{"formula": "In-Ga-Zn oxide (amorphous, 1:2:1 metal atomic ratio)", "case": "O atom (bonded to 1 In and 3 Zn; 3.69 Å from the defect) at an O vacancy (charge +2; the missing O was bonded to 2 In, 1 Ga and 1 Zn; nearest metals In at 2.3 Å, In at 2.5 Å, Ga at 2.5 Å, Zn at 2.5 Å and In at 3.3 Å)", "xc": "r2SCAN", "remark": "such values missed their lab check; a learned potential made the glass", "C_Q (e²qQ/h) of ¹⁷O [MHz]": -2.23, "EFG asymmetry parameter η": 0.67}
{"formula": "non-crystalline In-Ga oxide of metal composition In:Ga = 2:1", "case": "O atom (bonded to 2 In and 1 Ga; 3.81 Å from the defect) at interstitial H (charge -1; as H on metal; nearest metals Ga at 1.6 Å, In at 2.1 Å, Ga at 3.0 Å, Ga at 3.1 Å and Ga at 3.4 Å)", "xc": "HSE06 on r2SCAN geometries", "remark": "such values missed their lab check; a learned potential made the glass; usually not the lowest form at this charge", "C_Q (e²qQ/h) of ¹⁷O [MHz]": 6.39}
{"formula": "In-Ga-Zn oxide (amorphous, 3:2:1 metal atomic ratio)", "case": "O atom (bonded to 3 In and 1 Ga; 3.44 Å from the defect) at interstitial H (charge +1; as a hydroxyl; nearest metals Zn at 2.4 Å, In at 2.6 Å, Zn at 2.8 Å, Ga at 3.2 Å and Ga at 3.4 Å)", "xc": "HSE06 on r2SCAN geometries", "remark": "such values missed their lab check; a learned potential made the glass", "C_Q (e²qQ/h) of ¹⁷O [MHz]": -2.46}
{"formula": "non-crystalline Ga-Zn oxide of metal composition Ga:Zn = 1:1", "case": "O atom (bonded to 2 Ga and 1 Zn; 2.62 Å from the defect) at interstitial H (charge -1; as a hydroxyl; nearest metals Zn at 2.5 Å, Zn at 2.6 Å, Zn at 3.0 Å, Ga at 3.0 Å and Zn at 3.2 Å)", "xc": "r2SCAN", "remark": "such values missed their lab check; a learned potential made the glass; metals trap two of the electrons", "C_Q (e²qQ/h) of ¹⁷O [MHz]": 5.21, "EFG asymmetry parameter η": 0.64}
{"formula": "amorphous In-Ga-Zn oxide (In:Ga:Zn = 2:1:2)", "case": "O atom (neighbours Ga at 1.91 Å (which has 3 O), Ga at 1.98 Å (5 O), Zn at 2.03 Å (4 O), In at 2.29 Å (6 O); 2.97 Å from the defect) at an O vacancy (charge 0; the missing O was bonded to 1 In, 1 Ga and 1 Zn; nearest metals Ga at 1.6 Å, In at 1.6 Å, Zn at 2.0 Å, In at 3.3 Å and Zn at 3.4 Å)", "xc": "r2SCAN", "remark": "such values missed their lab check; a learned potential made the glass", "C_Q (e²qQ/h) of ¹⁷O [MHz]": -1.84, "EFG asymmetry parameter η": 0.73}
{"formula": "non-crystalline In-Ga oxide of metal composition In:Ga = 1:2", "case": "O atom (bonded to 1 In and 2 Ga at 1.82 to 2.05 Å), undefected host, quenched structure no. 8", "xc": "LAK on r2SCAN geometries", "remark": "such values missed their lab check; a learned potential made the glass", "C_Q (e²qQ/h) of ¹⁷O [MHz]": 4.58}
{"formula": "In-Ga-Zn oxide (amorphous, 1:1:4 metal atomic ratio)", "case": "O atom (bonded to 1 In, 1 Ga and 2 Zn; 2.82 Å from the defect) at an O vacancy with one H 2.1 Å away (charge -1; as H on metal; the missing O was bonded to 1 Ga and 2 Zn; the metals nearest to the vacant site are Ga at 1.5 Å, Zn at 1.6 Å, Zn at 1.9 Å, Ga at 3.3 Å and Zn at 3.4 Å)", "xc": "r2SCAN", "remark": "such values missed their lab check; a learned potential made the glass; it may ionize in a larger cell; metals trap two of the electrons, and in HSE06 such forms are almost never as stable as charge +1", "C_Q (e²qQ/h) of ¹⁷O [MHz]": 3.33, "EFG asymmetry parameter η": 0.51}
{"formula": "non-crystalline In-Ga oxide of metal composition In:Ga = 3:1", "case": "O atom (bonded to 3 In; 3.09 Å from the defect) at an O vacancy holding two H (charge +2; as one H on metal and a hydroxyl; the missing O was bonded to 4 In; nearest metals In at 2.2 Å, In at 2.2 Å, In at 2.2 Å, In at 2.7 Å and In at 3.8 Å)", "xc": "LAK on r2SCAN geometries", "remark": "such values missed their lab check; a learned potential made the glass", "C_Q (e²qQ/h) of ¹⁷O [MHz]": 4.05}
{"formula": "non-crystalline In-Zn oxide of metal composition In:Zn = 1:5", "case": "O atom (bonded to 4 Zn at 1.94 to 2.03 Å) (the lower in coupling of 2 such), undefected host, quenched structure no. 5", "xc": "LAK on r2SCAN geometries", "remark": "such values missed their lab check; a learned potential made the glass", "C_Q (e²qQ/h) of ¹⁷O [MHz]": -1.68}
{"formula": "amorphous In-Ga oxide (In:Ga = 1:1)", "case": "O atom (bonded to 1 In and 2 Ga; 3.00 Å from the defect) at an O vacancy with one H 3.2 Å away (charge -1; as H on metal; the missing O was bonded to 1 In and 2 Ga; the metals nearest to the vacant site are In at 1.7 Å, Ga at 1.7 Å, Ga at 2.2 Å, Ga at 2.6 Å and Ga at 3.5 Å)", "xc": "r2SCAN", "remark": "such values missed their lab check; a learned potential made the glass; metals trap two of the electrons, and in HSE06 such forms are almost never as stable as charge +1; includes a lasting rearrangement of the glass", "C_Q (e²qQ/h) of ¹⁷O [MHz]": 5.72, "EFG asymmetry parameter η": 0.45}
{"formula": "non-crystalline Ga-Zn oxide of metal composition Ga:Zn = 5:1", "case": "O atom (bonded to 3 Ga; 3.88 Å from the defect) at an O vacancy holding two H (charge +2; as one H on metal and a hydroxyl; the missing O was bonded to 2 Ga and 1 Zn; nearest metals Ga at 1.8 Å, Ga at 2.1 Å, Zn at 2.5 Å, Ga at 2.9 Å and Ga at 3.1 Å)", "xc": "LAK on r2SCAN geometries", "remark": "such values missed their lab check; a learned potential made the glass", "C_Q (e²qQ/h) of ¹⁷O [MHz]": -4.46}
{"formula": "non-crystalline In-Zn oxide of metal composition In:Zn = 5:1", "case": "O atom (bonded to 2 In and 1 Zn; 3.74 Å from the defect) at an O vacancy (charge +2; the missing O was bonded to 3 In and 1 Zn; nearest metals In at 2.2 Å, In at 2.3 Å, Zn at 2.7 Å, In at 2.7 Å and In at 3.4 Å)", "xc": "r2SCAN", "remark": "such values missed their lab check; a learned potential made the glass", "C_Q (e²qQ/h) of ¹⁷O [MHz]": 4.69, "EFG asymmetry parameter η": 0.23}
{"formula": "amorphous In-Ga-Zn oxide (In:Ga:Zn = 2:3:1)", "case": "O atom (bonded to 1 In and 2 Ga; to 2 In and 2 Ga without the defect; 2.35 Å from the defect) at an O vacancy (charge +2; the missing O was bonded to 1 In and 2 Ga; nearest metals In at 1.9 Å, Ga at 2.5 Å, Ga at 2.6 Å, Ga at 3.0 Å and Ga at 3.3 Å)", "xc": "r2SCAN", "remark": "such values missed their lab check; a learned potential made the glass", "C_Q (e²qQ/h) of ¹⁷O [MHz]": 5.08, "EFG asymmetry parameter η": 0.34}
{"formula": "non-crystalline In-Zn oxide of metal composition In:Zn = 1:3", "case": "O atom (bonded to 1 In and 3 Zn; 2.75 Å from the defect) at interstitial H (charge -1; as a hydroxyl; nearest metals Zn at 2.3 Å, Zn at 2.4 Å, Zn at 2.4 Å, In at 2.7 Å and Zn at 2.8 Å)", "xc": "HSE06 on r2SCAN geometries", "remark": "such values missed their lab check; a learned potential made the glass; it may ionize in a larger cell; metals trap two of the electrons, and in HSE06 such forms are almost never as stable as charge +1; includes a lasting rearrangement of the glass", "C_Q (e²qQ/h) of ¹⁷O [MHz]": -2.43}
{"formula": "non-crystalline In-Zn oxide of metal composition In:Zn = 2:1", "case": "O atom (bonded to 2 In and 1 Zn; 2.77 Å from the defect) at two interstitial H from a split H2 (charge 0; as one H on metal and a hydroxyl; the metals nearest to either H are Zn at 1.6 Å, Zn at 1.7 Å, In at 2.6 Å, Zn at 2.6 Å and In at 2.6 Å)", "xc": "r2SCAN", "remark": "such values missed their lab check; a learned potential made the glass", "C_Q (e²qQ/h) of ¹⁷O [MHz]": 4.42, "EFG asymmetry parameter η": 0.43}
{"formula": "non-crystalline Ga-Zn oxide of metal composition Ga:Zn = 2:1", "case": "O atom (bonded to 3 Ga; 3.03 Å from the defect) at interstitial H (charge +1; as a hydroxyl; nearest metals Ga at 2.3 Å, Zn at 2.5 Å, Zn at 2.5 Å, Ga at 2.9 Å and Ga at 3.1 Å)", "xc": "r2SCAN", "remark": "such values missed their lab check; a learned potential made the glass", "C_Q (e²qQ/h) of ¹⁷O [MHz]": 5.22, "EFG asymmetry parameter η": 0.45}